Computed values

Calculations on a Zn atom (neighbours O at 1.83, 1.91 and 2.08 Å; nearest metal Ga at 2.68 Å; 2.15 Å from the defect) at an O vacancy (charge +1; the missing O was bonded to 2 Ga and 2 Zn; nearest metals Ga at 1.7 Å, Zn at 2.1 Å, Zn at 2.3 Å, Ga at 2.6 Å and Zn at 3.5 Å) in amorphous InGaZnO$_{4}$ with a low mass density of 5.24 g cm⁻³ with HSE06 on r²SCAN geometries (remark: a learned potential made the glass; the structure isn't a minimum in HSE06; this form is never the stable one in HSE06) yield a local s spin magnetization inside the PAW sphere of 0.009 electrons, a p-orbital spin population in the atom's PAW sphere of 0.020 electrons and a d-projected spin population within the atomic PAW sphere of 0.010 electrons.